Formula, System, Theory, Remark, ¹⁷O quadrupolar coupling constant C_Q [MHz]
amorphous InGaZnO4, "O atom (bonded to 3 In and 1 Ga; 3.92 Å from the defect) at interstitial H (charge +1; as a hydroxyl; nearest metals Zn at 2.3 Å, Ga at 2.5 Å, Zn at 2.6 Å, Ga at 2.7 Å and Zn at 3.4 Å)", HSE06 on r²SCAN geometries, such values missed their lab check; a learned potential made the glass, 3.68